Simulation summary

When Ca6Cu2N4SO (space group I4/mmm) is calculated with DFT (r2SCAN), the volume is 16.3 Å³/atom.
When W3S5Te (space group Cm) is calculated with rev-vdW-DF2, the formation energy is -0.80 eV/atom.
When a neutral vacancy on the gallium sublattice in monoclinic bismuth gallium oxide (BiGaO₃) (space group P2₁/c, No. 14) (40-atom cell) is calculated with r2SCANh, the calculated widest gap near the Fermi level is 1.996 eV, the calculated gap between filled and empty levels is 0.938 eV, the net spin moment of the cell is 1 μB and the largest spin moment on one atom is 0.202 μB.
We ran DFT-PBEsol on the (100) surface of TaFe2Pt (space group I-4m2) (5.6 Å film) and found that its net magnetic moment is 1.08 μB/atom.
We ran DFT (r2SCAN) on Mn substituting for Fe in FePS (space group P21/c) (1 in 12) and found that its lattice constant a is 5.512 Å, its lattice constant b is 5.505 Å, its lattice constant c is 5.556 Å, its mean distance from the doped site to its 6 nearest neighbours is 2.270 Å and its change in volume per atom is 0.742 %.
We ran hybrid DFT (HSE06) on a (010)-oriented surface of orthorhombic radium silver tin sulfide (RaAg₂SnS₄) (space group I222, No. 23) (14.5 Å film) and found that its surface energy is 0.21 J/m2.
When monoclinic GeNiSiZr₂ (space group C2/m, No. 12) is calculated with DFT-PBEsol, the volume is 16.1 Å³/atom.
We ran r2SCAN+SOC on a lanthanum-for-titanium substitution in rock-salt titanium mononitride (space group Fm-3m, No. 225) (1 in 27) and found that its substitution energy is 4.59 eV.
We ran HSEsol on tetragonal intermetallic Ca₅Ag₄Zn (space group P4/mmm, No. 123) and found that its calculated band gap is 0.00 eV.
We ran optB88-vdW on a (110)-oriented surface of monoclinic rubidium telluride (Rb₂Te₅) (space group C2/m, No. 12) (6.7 Å film) and found that its ionization energy is 3.89 eV.
We ran DFT (r2SCAN) on an yttrium-for-barium substitution in monoclinic barium titanium oxide (Ba₂Ti₆O₁₃) (space group C2/m, No. 12) (1 in 4) and found that its lattice constant a is 14.72 Å, its lattice constant b is 3.943 Å, its lattice constant c is 9.203 Å and its change in volume per atom is -1.180 %.
When orthorhombic potassium silver fluoride (K₃Ag₅F₈) (space group Amm2, No. 38) is calculated with DFT-PBEsol, the calculated band gap is 0.65 eV.
We ran PBEsol+D3 on the (001) surface of CsHg2GaTe4 (space group I222) (4.7 Å film) (remark: doubtful: it includes the strain energy of another functional's geometry) and found that its surface energy is 0.27 J/m2.
We ran BEEF-vdW on a (101)-oriented tetragonal intermetallic VSn surface (space group I4/mmm, No. 139) (12.4 Å film) (remark: doubtful: it includes the strain energy of another functional's geometry) and found that its surface energy is 1.41 J/m2.
We ran DFT (r2SCAN) on a neutral vacancy on the silver sublattice in tetragonal Ag₂SiTe₄Zn (space group I-42m, No. 121) (32-atom cell) and found that its mean outward shift of the defect site's first shell of neighbours is -0.205 Å and its largest shift of a host atom is 0.217 Å.
We ran DFT (LDA) on a 2D form of germanium monoselenide (GeSe) (remark: doubtful) and found that its ionization energy is 5.82 eV.